Calculated properties

r2SCAN-D4//ωB97X-D3(BJ) gives the gas-phase protolysis TaF3I2 + HI → TaF2I3 + HF (remark: the same calculation in ωB97M-V missed its lab check on activation energies; the saddle lies below the separated products) a Δ‡H at 298 K (singlet PES, referenced to separated reactants) of 28.8 kJ mol⁻¹.
PBE0-D3(BJ)//ωB97X-D3(BJ) gives the gas-phase reaction Ru(dmbd)(CO)2 + Si(CH3)(OSiH3)3 → Ru(Si(OSiH3)3)(dmbd)(CH3)(CO)2 (second reactant: a molecular model of a methyl; surface modeled: a low-k organosilicate; dmbd: 2,3-dimethylbutadiene) (remark: not checked against measurements; part of the path wasn't followed, so the barrier may be higher) a Δ‡H at 298 K (singlet PES, referenced to separated reactants) of 30.8 kJ mol⁻¹.
ωB97M-V//ωB97X-D3(BJ) gives the gas-phase oxygen transfer NbCp(CO)3 + N2O → NbOCp(CO)3 + N2 (remark: this method missed its lab check on activation energies; a far lower saddle may exist) a Δ‡H at 298 K (singlet PES, referenced to separated reactants) of -48.0 kJ mol⁻¹.
PBE0-D3(BJ)//ωB97X-D3(BJ) predicts that the gas-phase reaction SiHCl2NH2 + NH3 → SiCl2(NH2)2 + H2 (remark: the same calculation in ωB97M-V missed its lab check on activation energies) has a Δ‡H at 298 K (singlet PES, referenced to separated reactants) of 112.1 kJ mol⁻¹.
r2SCAN-D4//ωB97X-D3(BJ) predicts that the gas-phase insertion MoCp2Cl2 + SiH2 → Mo(SiH2Cl)Cp2Cl (remark: the same calculation in ωB97M-V missed its lab check on activation energies; spin-contaminated) has a Δ‡H at 298 K (singlet PES, referenced to separated reactants) of -61.4 kJ mol⁻¹.
PW6B95-D3(BJ)//ωB97X-D3(BJ) gives the gas-phase reaction In(CH3)F2 + HF → InF3 + CH4 (remark: the same calculation in ωB97M-V missed its lab check on activation energies) a Δ‡H at 298 K (singlet PES, referenced to separated reactants) of 60.5 kJ mol⁻¹.
r2SCAN-D4//ωB97X-D3(BJ) gives the gas-phase protolysis SiH(N(CH3)2)(OH)2 + H2O → Si(N(CH3)2)(OH)3 + H2 (remark: the same calculation in ωB97M-V missed its lab check on activation energies) a Δ‡H at 298 K (singlet PES, referenced to separated reactants) of 105.6 kJ mol⁻¹.
PBE0-D3(BJ)//ωB97X-D3(BJ) predicts that the ligand-exchange reaction SiH(N(CH3)2)3 + SiH2Cl2 → SiHCl(N(CH3)2)2 + SiH2ClN(CH3)2 in the gas phase (remark: not checked against measurements; part of the path wasn't followed, so the barrier may be higher) has a Δ‡H at 298 K (singlet PES, referenced to separated reactants) of 34.5 kJ mol⁻¹.